Calculated properties

* amorphous In-Zn-O with In:Zn = 1:2, Zn atom (bonded to 4 O at 1.93 to 2.04 Å), defect-free, quenched sample 7: LAK on r²SCAN geometries (remark: such values missed their lab check; a learned potential made the glass) C_Q (e²qQ/h) of ⁶⁷Zn -17.5 MHz
* amorphous In-Zn-O with In:Zn = 1:5, Zn atom (bonded to 4 O; 3.75 Å from the defect) at interstitial H (charge -1; as a hydroxyl; nearest metals Zn at 2.3 Å, Zn at 2.5 Å, Zn at 2.5 Å, Zn at 2.5 Å and In at 2.8 Å): LAK on r²SCAN geometries (remark: such values missed their lab check; a learned potential made the glass; it may ionize in a larger cell; metals trap two of the electrons, and in HSE06 such forms are almost never as stable as charge +1; includes a lasting rearrangement of the glass) C_Q (e²qQ/h) of ⁶⁷Zn -12.4 MHz
* amorphous mixed oxide of indium, gallium and zinc in the atomic proportions 2:1:3, Zn atom (bonded to 4 O; 3.53 Å from the defect) at interstitial H (charge -1; as H on metal; nearest metals In at 1.9 Å, In at 2.0 Å, In at 3.0 Å, Zn at 3.5 Å and Zn at 3.6 Å): HSE06 on r²SCAN geometries (remark: such values missed their lab check; a learned potential made the glass; usually not the lowest form at this charge; includes a lasting rearrangement of the glass) C_Q (e²qQ/h) of ⁶⁷Zn 27.9 MHz
* amorphous Ga-Zn-O with Ga:Zn = 1:5, Zn atom (bonded to 4 O at 1.94 to 2.11 Å), defect-free, quenched sample 6: r²SCAN with semicore states (remark: such values missed their lab check; a learned potential made the glass) C_Q (e²qQ/h) of ⁶⁷Zn -18.7 MHz